CaLa2Zn in P4mm
functional: DFT (r2SCAN)
local magnetic moment on Zn: -0.03 μ_B